Calculated properties

formula, symmetry, system, functional, remark, result
reaction MoCp2* → Mo(cyclo[CCHCHCHCH])(Cp)* + H* on Si-terminated Mo5Si3(110), -, -, optB88-vdW//rev-vdW-DF2, the same calculation in rev-vdW-DF2 missed its lab check, activation energy (E_a) relative to the adsorbed reactant state 0.29 eV
shorted MFM stack of ZrN(110)/o-Hf0.5Zr0.5O2(001) (Pca21)/ZrN(110), -, "8 cation monolayers, chemically ordered, rocksalt ZrN epitaxially strained to the ferroelectric, atomically sharp interfaces, monodomain, P referenced to the Fm-3m fluorite phase", PBEsol with a finer k-mesh on r2SCAN+rVV10 geometries, the same calculation in HSE06 missed its lab check; the electrode is strained by up to 6.4%; an electrode reconstructed, electron barrier height for polarization directed away from the interface 0.99 eV; Schottky barrier for electrons Φ_Bn (P toward the contact) 0.70 eV; p-type Schottky barrier with polarisation pointing away from the interface 3.05 eV; p-type SBH (polarization into the interface) 3.33 eV
AlTiN2, I41/amd, Ar bound to the N vacancy, r2SCAN+rVV10 on rescaled r2SCAN geometries, "not checked against measurements; the small cell strains the interstitial, raising its energy", base-10 logarithm of the number of vacancies per host atom needed to bind half of the argon atoms at 100 °C -82.4; base-10 logarithm of the number of vacancies per host atom needed to bind half of the argon atoms at 400 °C -45.7; base-10 logarithm of the number of vacancies per host atom needed to bind half of the argon atoms at 800 °C -28.7
adsorbate-free Co(0001) surface, -, "ordered monolayer of the phosphonic acid C18H39O3P (R-PO(OH)2 → RPO3* + H2, R = octadecyl), molecular coverage 3.17 nm⁻², 1 per periodic cell", optB88-vdW on rev-vdW-DF2 geometries, not checked against measurements; uncertain by about 0.2 μB, change in slab spin moment due to the molecular overlayer (ferromagnetic state) 0.2 μB per molecule
diamond cubic Si, Fd-3m, "Bi on Si's site next to Te on Si's site, charge 0, spin 1/2, about C3v symmetry, nucleus: Si with 4 Si at 2.35 to 2.36 Å, 3.87 Å from the atom with the most spin, mean of 3 alike", r2SCAN on HSE06 geometries, probably depends on the cell's size, atomic spin population (Voronoi partitioning) 0.011 electrons
hydroxylated α-Al2O3(0001) with 15.3 bridging OH per nm², -, "reaction O-H* + SiMe(OMe)3 → O-SiMe(OMe)2* + MeOH (first ligand exchange), 1.37 nm² supercell", rev-vdW-DF2//r2SCAN+rVV10, not checked against measurements, energy change on reactant adsorption (adsorbed minus separated) -0.82 eV; E(separated products) − E(separated reactants) -0.32 eV; energy of the separated products relative to the separated reactants for the best site identified -0.50 eV; ΔE_rxn from separated reactants to products still adsorbed on the surface -0.97 eV; gaseous product desorption energy 0.65 eV
CH2CH2C(O)CHCCCH* dissociation into CH2CH2CO* and CHCCCH* on Ir(100), -, -, harmonic transition-state theory on r2SCAN+rVV10//rev-vdW-DF2, "the same calculation in rev-vdW-DF2 missed its lab check on barriers; close to its periodic image, so may depend on the cell's size; the barrier may be too low, as DFT didn't follow the whole path", log10 k_fwd (s⁻¹) at 200 °C 5.9; log10 k_fwd (s⁻¹) at 300 °C 7.1; log10 k_fwd (s⁻¹) at 400 °C 8.0; log10 of the reverse reaction rate per site in s⁻¹ at unit coverages and 300 °C 1.6
amorphous Si3N4 with NH2 and NH surface densities of 4.3 and 4.3 nm⁻², -, "etch step (*N)SiF3 + HF(g) + HF(g) → *NH + HF(g) + SiF4(g) (HF breaking the last Si-N back bond, with a second HF as the proton's relay; once the site has reacted with 2 HF), four-coordinate Si site, Si-F = 1.57/1.58/1.59 Å and Si-N = 1.68 Å in the initial state, 1.68 Å bond dissociates, 1.16 nm² periodic cell", r2SCAN+rVV10, "this method missed its lab check on barriers; a barrierless path may exist; a higher saddle may lie on the way; its edge-sharing tetrahedra may be unusually reactive; one patch of a glass that a learned potential made; one site of one small amorphous model; the by-product is still bonded; the reference surface relaxed to a lower form; the saddle covers only a later part of the step; the saddle covers only part of the step; the surface is metastable, as it has a lower form", backward barrier from the surface-bound products 0.56 eV
Ni(iPr-amd)2* → Ni(CH3CH(CH3)NC(CH3)NC(CH3)CH3)(iPr-amd)* + H* on Al/Ni-terminated NiAl(110) at a CH3CH(CH2)CH3 precoverage of 1.8 nm⁻², -, "1.64 nm² cell, iPr-amd: N,N'-diisopropylacetamidinate", harmonic transition-state theory on rev-vdW-DF2, "this method missed its lab check on clean surfaces' barriers; may be too fast, as any rise to the separated fragments isn't counted", log10 k_fwd (s⁻¹) at 200 °C 3.1; log10 k_fwd (s⁻¹) at 300 °C 5.0; log10 k_fwd (s⁻¹) at 400 °C 6.4
h-BN, P63/mmc, "Al on B's site next to B on N's site, at the measured lattice, charge -1, spin 1/2, about Cs symmetry, nucleus: Al with 3 N at 1.77 to 2.05 Å and 1 B at 1.91 Å, part of the defect, 1.91 Å from the atom with the most spin", HSE06, -, ²⁷Al C_Q 20.0 MHz; EFG asymmetry parameter η 0.20; atomic spin population (Voronoi partitioning) 0.122 electrons; s contribution to the site's PAW-sphere spin magnetisation 0.031 electrons; site-projected net spin of p character (PAW sphere) 0.057 electrons; d-orbital spin population in the atom's PAW sphere 0.011 electrons
zircon (ZrSiO4), -, palladium substitutional on zirconium, r2SCAN with HSE06 band edges, such peaks were too low in GaN, PL peak position for radiative electron capture by the -1 charge state 2.23 eV
AlN(0001) with 0.75 ML NH2 and 0.25 ML NH3 on top Al sites, -, "recoil ejection of NH2 from the surface, 5.31 eV of recoil energy imparted along the outward normal to the entire NH2 moiety, attached via 1 N–Al bond with its N lying 0.57 Å beneath the topmost atom, 1.00 nm² simulation cell, 0 K, single run", r2SCAN molecular dynamics, -, rise in potential energy 6.83 fs into the simulation 0.99 eV; rise in potential energy 14.23 fs into the simulation 2.03 eV; rise in potential energy 22.91 fs into the simulation 2.85 eV; rise in potential energy 33.41 fs into the simulation 3.52 eV; rise in potential energy 45.41 fs into the simulation 3.87 eV; rise in potential energy 60.41 fs into the simulation 4.14 eV
"amorphous multicomponent oxide with In, Ga and Zn cations in a mole ratio of 1:2:1", -, "O atom (bonded to 1 In, 1 Ga and 1 Zn; to 2 In, 1 Ga and 1 Zn without the defect; 3.02 Å from the defect) at interstitial H (charge -1; as a hydroxyl; nearest metals Zn at 2.3 Å, Zn at 2.4 Å, Zn at 2.6 Å, Ga at 2.8 Å and Ga at 3.5 Å)", r2SCAN, "such values missed their lab check; a learned potential made the glass; metals trap two of the electrons, and in HSE06 such forms are almost never as stable as charge +1; includes a lasting rearrangement of the glass", ¹⁷O quadrupole coupling constant (C_Q) 4.64 MHz; EFG asymmetry parameter η 0.48
amorphous GaZnO_x (Ga/Zn = 2/1), -, "O atom (bonded to 2 Ga and 2 Zn; to 2 Ga and 1 Zn without the defect; 3.75 Å from the defect) at an O vacancy with one H 2.0 Å away (charge -1; as H on metal; the missing O was bonded to 2 Ga and 2 Zn; the metals nearest to the vacant site are Ga at 1.5 Å, Zn at 1.6 Å, Ga at 2.0 Å, Zn at 2.7 Å and Zn at 2.8 Å)", r2SCAN, "not checked against measurements; a learned potential made the glass; metals trap two of the electrons; without the cell's charged background, about 0.2 eV higher per unit of positive charge; with the core hole its sign may differ", "O 1s binding energy shift in the initial-state approximation, relative to the O mean in the pristine film -0.04 eV; defect-induced initial-state shift in the O 1s binding energy of the same atom -0.28 eV"
Ge(001)-(2×1)-Cl surface, -, "reaction GeCl2(g) + Cl* → GeCl3* (insertion in a surface bond) at a surface Sn atom next to Ge, 2.56 nm² surface cell", RPBE//r2SCAN+rVV10, not checked against measurements, "energy of adsorption before reaction, with negative values for bound states 0.54 eV; reaction energy relative to the separated reactants 0.35 eV"
rock salt Al0.67Sc0.33N with P on 2.08% of the anion sites, -, "relaxed lattice parameters and positions (zero stress), one Al32Sc16PN47 SQS, no configurational averaging", LDA, not checked against measurements, a-axis lattice parameter 4.200 Å